Computed values

## ordered AlSb0.75As0.25 (P-43m), bismuth dopant on an aluminum site, alloy with ordered site occupancies
DFT-HSE06 results
remark: a charge may not be stable
max. stable charge state q: 2 e